Computed values

crystal & symmetry & system & method & result & experiment \\
\hline
BaCuAlSi2 & I-4m2 & +1.6% uniaxial strain along [001] & r2SCAN+SOC & computed bandgap 0.0 eV & - \\
Ga$_{2}$AlPSb$_{2}$ & Imm2, #44 & - & HSE06 hybrid DFT & computed direct band gap 0.942 eV & - \\
YCoAl$_{2}$ intermetallic & Cmcm, #63 & +1.5% axial strain in the [100] direction & r2SCAN meta-GGA & electronic density of states near the Fermi level (within about 0.2 eV) 0.728 states/eV per atom; total energy per atom referenced to zero strain 1.589 meV per atom; uniaxial stress (tension positive) 1.843 GPa & - \\
ZrNi$_{5}$ intermetallic & Cmmm, #65 & -0.8% axial strain in the [010] direction & HISS & computed bandgap 0.0 eV & unstrained ZrNi5 (AuBe5 type, F-43m): band gap 0 eV (a metal, no gap) \\